fluorinated wurtzite ZnO(10-10), with 11.9 F per nm², surface Zn atom (bonded to 3 O and 2 F; 1.4 Å below the adsorbate-free surface's top heavy atom) beside intact adsorbed EtSH, coverage 0.75 per nm²
functional: r2SCAN ΔSCF on r2SCAN+rVV10 geometries
remark: its lab check passed, but had no case like this; the surface is metastable, as it has a lower form; a bond of the surface opens
Zn 2p3/2 CLS relative to the substrate component: 0.13 eV
initial-state contribution to the Zn 2p3/2 core-level shift relative to the substrate peak: -0.55 eV
core-hole screening contribution to the Zn 2p3/2 BE shift relative to the substrate signal: 0.68 eV